1. Li3HoSb2 (P-3m1), vacant Ho site (VHo), in the growth that favours it most: r2SCAN with HSE06 band edges (remark: further charges may be stable) ΔEf(q = 0) with the Fermi energy at the VBM 1.17 eV, ΔEf(q = -1) with the Fermi energy at the VBM 1.17 eV, ΔEf(q = -2) with the Fermi energy at the VBM 1.19 eV, ΔEf(q = -3) with the Fermi energy at the VBM 1.24 eV
2. SrAl2GeO6 (C2/c), H interstitial (H_i), in the growth that favours it most: r2SCAN with HSE06 band edges ΔEf(q = +1) with the Fermi energy at the VBM -2.63 eV, ΔEf(q = -1) with the Fermi energy at the VBM 5.67 eV
3. Sr3Ga3SbSi2O14 (P321), P on Si's site, in the growth that favours it most: r2SCAN with HSE06 band edges (remark: further charges may be stable) ΔEf(q = +1) with the Fermi energy at the VBM -3.16 eV
4. CsAgHfTe3 (P21/m), Ag on Cs's site, in the growth that favours it most: r2SCAN+rVV10 with HSE06 band edges ΔEf(q = 0) with the Fermi energy at the VBM 0.81 eV
5. KLaS2 (R-3m), N dopant on a S site (NS), in the growth that favours it most: r2SCAN+rVV10 with HSE06 band edges ΔEf(q = +2) with the Fermi energy at the VBM -0.37 eV, ΔEf(q = +1) with the Fermi energy at the VBM 0.55 eV, ΔEf(q = 0) with the Fermi energy at the VBM 1.67 eV, ΔEf(q = -1) with the Fermi energy at the VBM 2.93 eV
6. half-Heusler HfNiSn (F-43m), Ga on Sn's site, in the growth that favours it most: r2SCAN with HSE06 band edges ΔEf(q = 0) with the Fermi energy at the VBM 0.63 eV, ΔEf(q = -1) with the Fermi energy at the VBM 0.67 eV
7. Bi2Ti2O7 (C2/m), N dopant on an O site (NO), site 4i at 0.39 0 0.77, in the growth that favours it most: r2SCAN with HSE06 band edges (remark: further charges may be stable) ΔEf(q = +3) with the Fermi energy at the VBM 1.56 eV, ΔEf(q = +2) with the Fermi energy at the VBM 2.49 eV, ΔEf(q = +1) with the Fermi energy at the VBM 2.97 eV, ΔEf(q = 0) with the Fermi energy at the VBM 3.55 eV, ΔEf(q = -1) with the Fermi energy at the VBM 4.45 eV
8. AgCu2PS4 (I-42m), F dopant on a S site (FS), in the growth that favours it most: r2SCAN with HSE06 band edges ΔEf(q = +1) with the Fermi energy at the VBM 0.16 eV, ΔEf(q = -1) with the Fermi energy at the VBM 2.56 eV
9. parawollastonite (CaSiO3), La dopant on a Ca site (LaCa), site 4e at 0.26 0.12 0.6, in the growth that favours it most: r2SCAN with HSE06 band edges (remark: further charges may be stable) ΔEf(q = +1) with the Fermi energy at the VBM -3.94 eV, ΔEf(q = -1) with the Fermi energy at the VBM 7.96 eV
10. HP-clinoenstatite MgSiO3, Cl dopant on an O site (ClO), site 8f at 0.12 0.27 0.13, in the growth that favours it most: r2SCAN with HSE06 band edges (remark: further charges may be stable) ΔEf(q = +1) with the Fermi energy at the VBM -1.23 eV, ΔEf(q = 0) with the Fermi energy at the VBM 4.31 eV, ΔEf(q = -1) with the Fermi energy at the VBM 9.76 eV
11. AgCdAlTe3 (Cm), N dopant on a Te site (NTe), site 2a at 0.16 0 0.88, in the growth that favours it most: r2SCAN+rVV10 with HSE06 band edges (remark: further charges may be stable) ΔEf(q = -1) with the Fermi energy at the VBM 3.57 eV
12. ordered Mg0.125Zn0.875O (Cm), O self-interstitial (O_i), in the growth that favours it most: r2SCAN with HSE06 band edges (remark: further charges may be stable) ΔEf(q = +1) with the Fermi energy at the VBM 2.14 eV, ΔEf(q = 0) with the Fermi energy at the VBM 2.94 eV, ΔEf(q = -1) with the Fermi energy at the VBM 5.53 eV, ΔEf(q = -2) with the Fermi energy at the VBM 8.08 eV